Simulation summary

When Sr$_{2}$Ti$_{2}$As$_{2}$OF$_{2}$ in I4/mmm (same cell size and shape as Sr$_{2}$Ti$_{2}$Sb$_{2}$OF$_{2}$) is calculated with PBEsol, the theoretical energy gap is 0.00 eV.
When InAl$_{5}$P$_{6}$ in C222 (under biaxial strain of -2.25% in the (001) plane, other dimensions fixed) is calculated with HSE06@PBE, the theoretical energy gap is 2.16 eV.
When Sn$_{3}$S$_{2}$Se$_{4}$ in P$\bar{3}$m1 (ordered P$\bar{3}$m1 structure with 33% unlike-atom pairs) is calculated with LDA, the theoretical energy gap is 0.46 eV.
When CsScS$_{2}$ in P6$_{3}$/mmc (at a pressure of 1 GPa) is calculated with DD-RSH-CAM, the theoretical energy gap is 3.25 eV.
When V$_{5}$Rh$_{6}$Ni in Immm (uniaxially strained by -3% along [100], zero transverse strain) is calculated with HSE06, the theoretical energy gap is 0.00 eV.
When Rb$_{2}$MoOCl$_{5}$ in I4mm (same cell size and shape as Cs$_{2}$MoOCl$_{5}$) is calculated with HSE06, the theoretical energy gap is 2.73 eV.
We ran HSE06 on δ-tantalum mononitride (at a pressure of 5 GPa) and found that its theoretical energy gap is 0.00 eV. In experiments on TaN (NaCl type, Fm-3m) at ambient pressure, the band gap is 0 eV (a metal, no gap).
We ran r2SCAN on BaCaNH in P6$_{3}$mc and found that its theoretical energy gap is 2.08 eV.